Compound; Space group; System; Theory; Remark; Result
La11Ni4In9; Cmmm; r2SCAN structure, axes c < a < b; HSE06 + Boltzmann transport with a constant relaxation time; "the same calculation in r2SCAN missed its lab check on Hall coefficients for a constant mean free path; the mean Hall coefficient's sign depends on the scattering that is assumed; may not be converged; so anisotropic that a polycrystal's value can lie far from the mean"; "ordinary weak-field Hall coefficient at 295 K (negative if electron-like) (field along a) -8.31 ×10⁻¹⁰ m³/C; ordinary weak-field Hall coefficient at 295 K (negative if electron-like) (field along b) -7.27 ×10⁻¹⁰ m³/C; ordinary weak-field Hall coefficient at 295 K (negative if electron-like) (field along c) -17.9 ×10⁻¹⁰ m³/C; ordinary weak-field Hall coefficient at 295 K (negative if electron-like) (averaged over directions) -11.2 ×10⁻¹⁰ m³/C"
rhombohedral BaTiO3; R3m; C_Ti defect; r2SCAN with HSE06 band edges; "the carriers may be the host's own; a charge may not be stable; a further charge may be stable"; highest stable charge 4 e
interstitial H in a-InGaZnO4 cooled at a rate of 3 K ps⁻¹; -; 168-atom sample no. 1; HSE06 (relaxed in HSE06) + transition-state theory with r2SCAN prefactors; "a learned potential made the glass; the activation energy is too high, to judge by measurements; corrected for the glass's own relaxation"; "log10 of the defect's diffusivity in cm²/s (charge +1, at 100 °C) -19.1; log10 of the defect's diffusivity in cm²/s (charge +1, at 200 °C) -15.2; log10 of the defect's diffusivity in cm²/s (charge +1, at 300 °C) -12.6; log10 of the defect's diffusivity in cm²/s (charge +1, at 400 °C) -10.8"
the gas-phase dissociative electron attachment e⁻ + SiCl3(OtBu) → SiCl2(OtBu)⁻ + Cl; -; -; B2GP-PLYP-D3(BJ)//ωB97X-D3(BJ); not checked against measurements; thermochemical threshold energy at 0 K 2.38 eV
SiClN(C(CH3)(NCH3))(CH3) adsorbed on Si-terminated IrSi(011) (axes b < a < c); -; -; rev-vdW-DF2; this method missed its lab check; formation energy (against CH4(g), NH3(g), SiH4(g), HCl(g) and H2(g)) 0.05 eV
wurtzite ZnO; P63mc; Sn on Zn's site; DFT-HSE06; -; "distance from the Sn atom to its nearest neighbour, O (charge +2) 1.96 Å; displacement of the Sn atom from the lattice site (charge +2) 0.03 Å; distance from the Sn atom to its nearest neighbour, O (charge +1) 2.00 Å; displacement of the Sn atom from the lattice site (charge +1) 0.01 Å"
gas-phase ion-pair formation e⁻ + InMe(Me-amd) → In(Me-amd)⁺ + CH3⁻ + e⁻; -; Me-amd: N,N'-dimethylacetamidinato; PBE0-D3(BJ)//ωB97X-D3(BJ); not checked against measurements; thermochemical threshold energy at 0 K 7.87 eV
SiHCH3* -> SiCH3* + H* on RhSi(011) with the MnP structure, Si-terminated, in the b < a < c setting; -; -; RPBE//rev-vdW-DF2; -; activation barrier from the adsorbed reactant 0.31 eV
beta-Si3N4; -; C_N-H_i, charge 0, Cs symmetry, local vibrational mode: the highest of 2, mainly a stretch of C-H; HSE06 at r2SCAN's lattice; -; harmonic wavenumber 2965 cm-1
dissociative ionization of gaseous BrCN into CBr + N⁺ + 2 e⁻ by electron impact; -; parent molecule: cyanogen bromide; CCSD(T)//ωB97X-D3(BJ); -; thermochemical threshold energy at 0 K 22.44 eV
wurtzite AlN; P63mc; H_N defect; r2SCAN with HSE06 band edges; -; highest stable charge 2 e
Ag; Fm-3m; free-standing 1.74 nm thick (110) film, 12 atomic layers; DFT-r2SCAN; -; density of states at the Fermi level 0.288 states/(eV atom)
the reaction Mo(PF3)6(g) + 18 H2O(g) → Mo(s) + 9 O2(g) + 6 PH3(g) + 18 HF(g); -; -; r2SCAN+rVV10//rev-vdW-DF2; this method missed its lab check, putting depositions too far uphill; "electronic reaction energy 57.46 eV; reaction free energy with each gas at 1 bar (200 °C) 45.23 eV; reaction free energy with each gas at 1 bar (300 °C) 43.16 eV; reaction free energy with each gas at 1 bar (400 °C) 41.08 eV"
Hf0.5Zr0.5O2 (polar orthorhombic Pca2₁) doped with Y on 6.25% of the cation sublattice and charge-balanced by vacancies on 1.56% of O sites; -; clamped to the polar phase's (001) plane at 0% biaxial strain, in its own lowest orientation, one quasi-random Hf15Zr15Y2O63 cell; r2SCAN+rVV10; -; "mean Bader charge of Y 2.24 e; mean Bader charge of Hf 2.73 e; mean Bader charge of Zr 2.69 e; mean Bader charge of O -1.36 e"
HCl + SiH(SiH3)3 → SiHCl(SiH3)2 + SiH4 (in water); -; undissociated molecules at 1 mol/L in pure water, no explicit solvent; ωB97M-V/C-PCM//B3LYP-D4; checked against only a few measurements; Gibbs energy of reaction at 25 °C -74.8 kJ/mol
hcp Pb; P63/mmc; -; RPBE; "not checked against measurements; the lattice has imaginary phonons at 295 K in one or more functionals"; "Fermi surface area summed over both spins 33.6 Å⁻²; mean Fermi velocity 12.2 ×10⁵ m/s; density of states at the Fermi level 0.610 states/(eV atom)"
gas-phase dissociation Pt(MeCp)Me3⁻ (rearranged) → Pt(MeCp)Me2⁻ + CH3; -; -; ωB97M-V//ωB97X-D3(BJ); not checked against measurements; dissociation energy at 0 K 0.87 eV
dissociation of adsorbed CH2C(C)OH into adsorbed CHC(C)OH and H on Rh(211); -; -; rev-vdW-DF2; not checked against measurements; reaction energy (each species adsorbed separately) -0.42 eV
gas-phase reaction Ag(acac) + H2O → Ag(OH) + Hacac; -; acac: acetylacetonato; CCSD(T)//PBE0-D3(BJ); not checked against measurements; reaction enthalpy at 298 K 93.7 kJ/mol
H2O adsorbed on the Ru(10-15) surface; -; -; optB88-vdW//rev-vdW-DF2; the same calculation in rev-vdW-DF2 missed its lab check; adsorption energy (negative if bound) -0.83 eV
α-cristobalite SiO2(101) with 4.9 single silanols per nm²; -; "O atom (in C4H10AlO4; bonded to 2 O) of the adsorbed product of the step O-AlMe(OiPr)* + O3 → O-Al(OiPr)(OOOMe)* (earlier: AlMe2(OiPr) monomer binds at O-H and loses Me as CH4), coverage 0.61 per nm²"; r2SCAN on r2SCAN+rVV10 geometries; the product may have lower forms; Bader charge of O (ground state) -0.06 e
amorphous Al2O3 on the (001) surface of bixbyite In2O3; -; "interstitial H (charge +1; 4.2 Å into the amorphous Al2O3 from the interface; nearest its centre are H at 0.0 Å, O at 1.0 Å and O at 2.2 Å) in a stack"; PBEsol on HSE06 geometries; "atoms' shifts narrowly missed their lab check; one small model of the interface; includes a wider rearrangement of the stack"; "initial-state Al 2p binding-energy shift caused by the defect (one atom 3.3 Å from the defect's centre) 0.19 eV; initial-state O 1s binding-energy shift caused by the defect (one atom 3.3 Å from the defect's centre) -0.11 eV; initial-state Al 2p binding-energy shift caused by the defect (one atom 3.4 Å from the defect's centre) 0.55 eV"
tetragonal rutile SnO2; -; C_Sn defect; DFT-r2SCAN; this charge state isn't settled; "distance from the C atom to its nearest neighbour, O (charge +2) 1.28 Å; displacement of the C atom from the lattice site (charge +2) 1.20 Å"
SrSnO3 perovskite; -; (110) film at +2% biaxial strain, space group Pnma; r2SCAN+rVV10; not checked against measurements; calculated band gap 2.42 eV
amorphous In-Ga-Zn oxide (In:Ga:Zn = 1:1:4); -; "In atom (bonded to 5 O; 3.60 Å from the defect) at an O vacancy holding one H (charge +1; as H on metal; the missing O was bonded to 1 Ga and 3 Zn; nearest metals Ga at 1.7 Å, Zn at 1.9 Å, Zn at 2.5 Å, Zn at 2.6 Å and Zn at 3.2 Å)"; HSE06 on r2SCAN geometries; "such values missed their lab check, which had only other elements; a learned potential made the glass; includes a lasting rearrangement of the glass"; quadrupole coupling C_Q of ¹¹⁵In 175 MHz
amorphous In-Ga-Zn oxide (In:Ga:Zn = 4:2:3); -; O atom (bonded to 1 In and 2 Zn at 1.92 to 2.09 Å), defect-free, quenched sample 3; HSE06 on r2SCAN geometries; "such values missed their lab check; a learned potential made the glass"; quadrupole coupling C_Q of ¹⁷O 5.02 MHz
one Ta-for-Si substitution 1.5 Å deep in CoSi2(111) with Si termination; -; -; RPBE on rescaled rev-vdW-DF2 geometries; "the same calculation in rev-vdW-DF2 missed its lab check on pure metals; the thin clean slab is slightly more stable with its upper planes slid"; "substitution energy (Ta taken from solid Ta, Si returned to solid Si) 0.50 eV; segregation energy (from the like site 6.1 Å deep, negative if this site is favored) 0.01 eV"
parallel-aligned HfSe2 homobilayer with AbC/AbC registry; -; sites lettered from the bottom, anions in capitals; rev-vdW-DF2 with spin-orbit coupling; not checked against measurements; "valence band maximum relative to the vacuum above (at Γ) -5.445 eV; share of the valence band maximum on layer 1 from the bottom 50 %; share of the valence band maximum on layer 2 from the bottom 50 %; conduction band minimum relative to the vacuum above (at M) -5.215 eV; share of the conduction band minimum on layer 1 from the bottom 50 %; share of the conduction band minimum on layer 2 from the bottom 50 %"
the gas-phase dissociative electron attachment e⁻ + SiH3(tBu) → SiH2(tBu) + H⁻; -; -; CCSD(T)//ωB97X-D3(BJ); not checked against measurements; thermochemical threshold energy at 0 K 3.21 eV
monoclinic ZrO2; -; O_i-O_i, charge +2; DFT-r2SCAN; -; "Bader charge of O (one atom 2.9 Å from the defect's centre, the lower in value of 2 sorts there) -1.34 e; Bader charge of O (one atom 2.9 Å from the defect's centre, the higher in value of 2 sorts there) -0.71 e; Bader charge of O (one atom 3.0 Å from the defect's centre, the lower in value of 2 sorts there) -1.35 e; Bader charge of O (one atom 3.0 Å from the defect's centre, the higher in value of 2 sorts there) -1.28 e; Bader charge of Zr (one atom 3.6 Å from the defect's centre) 2.68 e; Bader charge of O (one atom 3.9 Å from the defect's centre) -1.35 e"
Mo5Si3; I4/mcm; V_Si defect, site of multiplicity 8 and symmetry m.2m; PBEsol + dilute-defect thermodynamics with r2SCAN vibrations; the same calculation in r2SCAN missed its lab check on diffusion in compounds; "log10 of the equilibrium concentration per lattice site at 400 °C (stoichiometric crystal) -16.8; log10 of the equilibrium concentration per lattice site at 400 °C (0.2 at.% excess Mo) -12.9; log10 of the equilibrium concentration per lattice site at 400 °C (0.2 at.% excess Si) -20.8"
Pca2_1 HfO2 (110) slab in vacuum (8 cation layers); -; polar axis c, with 4 H2O taken up on each face per 36 Å² cell; LDA on r2SCAN+rVV10 geometries; the same calculation in r2SCAN+rVV10 missed its lab check; "surface energy (mean of both faces, relative to the crystal and free H2O at 0 K) -1.20 J/m2; energy change from the bare film (per H2O taken up, negative if favorable) -1.747 eV"